HSE06 run on V_O defect in the interface region of a-Al2O3 on a-InGaZnO4, mixed In/Zn coordination (2 In, 2 Zn), 6.4 Å inside a-InGaZnO4 from interface 1 (remark: one site in one model; a metastable level; the glass itself may hold the carrier; this method missed its lab check; includes rebonding) finished: vertical level above valence band of amorphous InGaZnO4 (charge +1 to 0) = 3.01 eV, relaxation energy after the vertical transition (charge +1 to 0) = 0.59 eV, vertical level above valence band of amorphous InGaZnO4 (charge 0 to +1) = 1.16 eV, relaxation energy after the vertical transition (charge 0 to +1) = 1.25 eV, mass-weighted displacement ΔQ between the charge states (+1/0) = 8.1 amu^½ Å
HSE06 run on interstitial H near the interface in model 2 of a-SiO2 on a-InGaZnO4, distance to interface 2 = 0.9 Å, in a-SiO2, CN(O) = 1 at q = +1, CN(Zn) = 1 at q = -1 (remark: one site in one model; a metastable level; this method missed its lab check) finished: vertical level above valence band of amorphous InGaZnO4 (charge 0 to -1) = 3.17 eV, relaxation energy after the vertical transition (charge 0 to -1) = 1.57 eV, vertical level above valence band of amorphous InGaZnO4 (charge -1 to 0) = 0.42 eV, relaxation energy after the vertical transition (charge -1 to 0) = 1.18 eV, mass-weighted displacement ΔQ between the charge states (0/-1) = 4.9 amu^½ Å